{"formula": "In2Al4P3Sb3", "sg": "P3m1", "xc": "TM", "enthalpy of formation [eV per atom]": -0.1}
{"formula": "FeCoPtAu5", "sg": "Pmm2", "xc": "PBEsol", "enthalpy of formation [eV per atom]": 0.1}
{"formula": "BaHgSi", "sg": "P63/mmc", "xc": "LDA", "remark": "doubtful: it includes the strain energy of another functional's geometry", "enthalpy of formation [eV per atom]": -0.5}
{"formula": "Ir3Rh3Pt2Al8", "sg": "Fmm2", "case": "Fmm2 order with 57% unlike pairs", "xc": "MS1", "remark": "doubtful: it includes the strain energy of another functional's geometry", "enthalpy of formation [eV per atom]": -1.1}